Calculated properties

Formula; Space group; Theory; Mean atomic volume [Å³ per atom]
Ag2CuZn; P4mm; r2SCAN+rVV10; 14.6